r2SCAN+rVV10 predicts that CuC10N3H9Cl2 (space group C2) has a magnetisation μ_0M of 0.044 T. r2SCAN gives AlPtTi2 (space group Immm) a V_zz(Ti) of -1.08 ×10²¹ V/m², an asymmetry parameter η of the Ti EFG tensor of 0.27, a size of the Ti NMR quadrupolar coupling C_Q of 6.44 MHz, a highest zero-field quadrupole resonance frequency of the Ti nuclei of 1.37 MHz, a V_zz(Al) of -2.28 ×10²¹ V/m² and an asymmetry parameter η of the Al EFG tensor of 0.50. r2SCAN+rVV10 predicts that Cl2La3Si3 (space group C2/m) has an interband part of Im ε(ω) at a photon energy of 0.5 eV of 15, an interband part of Im ε(ω) at a photon energy of 0.75 eV of 14, an interband part of Im ε(ω) at a photon energy of 1 eV of 9.2, an interband part of Im ε(ω) at a photon energy of 1.25 eV of 10, an interband part of Im ε(ω) at a photon energy of 1.5 eV of 9.3 and an interband part of Im ε(ω) at a photon energy of 2 eV of 12. r2SCAN gives Co2NNiZn (space group P4/mmm) an unscreened plasma energy of the conduction electrons of 2.99 eV, a minimum unscreened plasma energy over polarizations of 2.93 eV, a ħω of the lowest plasmon of 13.89 eV, a total solar absorptance of an opaque surface of 52 %, a daylight transmittance of a 10 nm film of 31 % and a spectral width of the hyperbolic regime of 0.00 eV.